formula & case & method & remark & result \\
\hline
α-cristobalite SiO2(101) with 4.9 single silanols per nm² & surface O atom (bonded to Si, and to Mo of the adsorbate; 0.4 Å below the adsorbate-free surface's top heavy atom) beside the adsorbed product of the step O-MoCl4* + HCOOH → O-MoCl3(O2CH)* + HCl (earlier: MoCl5 binds at O-H and loses Cl as HCl), coverage 0.61 per nm² & r2SCAN ΔSCF on r2SCAN+rVV10 geometries & its lab check passed, but had no case like this; the product may have lower forms & O 1s core ionization energy (relative to the vacuum level of the surface with no adsorbate, calibrated using one experimental peak) 538.58 eV; O 1s relative binding energy (substrate line set to zero) 0.61 eV; initial-state part of BE(O 1s) − BE(substrate O 1s) 1.92 eV; O 1s XPS shift due to final-state effects, measured from the substrate's own peak -1.31 eV \\
non-crystalline HfO2 carrying 6.7 OH per nm² of surface & surface O atom (bonded to 3 Hf; 3.9 Å below the adsorbate-free surface's top heavy atom) beside reacted MoOCl4 (split into Cl3MoO (on O) and Cl (on Hf)), adsorption density 0.84 nm⁻² & HSE06 ΔSCF on r2SCAN+rVV10 geometries & its lab check passed, but had no case like this; one small patch, and a learned potential made the glass; other products may be lower & O 1s core ionization energy (relative to the vacuum level of the surface with no adsorbate, calibrated using one experimental peak) 534.16 eV; O 1s relative binding energy (substrate line set to zero) -0.19 eV \\
amorphous InGaZnO4 with 6.9 OH per nm² & surface O atom (bonded to H and Ga, and to In of the adsorbate; donating an H bond to O; 1.7 Å below the adsorbate-free surface's top heavy atom) beside the adsorbed product of the step O-In(NMe2)2* + H2O → O-In(NMe2)(OH)* + HNMe2 (earlier: In(NMe2)3 monomer binds at O-H and loses NMe2 as HNMe2), coverage 0.86 per nm² & PBEsol ΔSCF on r2SCAN+rVV10 geometries & its lab check passed, but had no case like this; one small patch, and a learned potential made the glass; the surface is metastable, as it has a lower form; the product may have lower forms & O 1s core ionization energy (relative to the vacuum level of the surface with no adsorbate, calibrated using one experimental peak) 535.75 eV; O 1s relative binding energy (substrate line set to zero) 1.11 eV \\
hydroxylated α-Al2O3(0001) termination with 15.3 μ-OH/nm² & surface O atom (bonded to 2 Al, and to Si of the adsorbate; accepting an H bond from O; 0.1 Å above the adsorbate-free surface's top heavy atom) beside the adsorbed product of the step O-H* + Si2H6 → O-SiH3* + SiH4, adsorption density 0.73 nm⁻² & HSE06 ΔSCF on r2SCAN+rVV10 geometries & its lab check passed, but had no case like this; the product may have lower forms & O 1s core ionization energy (relative to the vacuum level of the surface with no adsorbate, calibrated using one experimental peak) 535.26 eV; O 1s relative binding energy (substrate line set to zero) 1.11 eV \\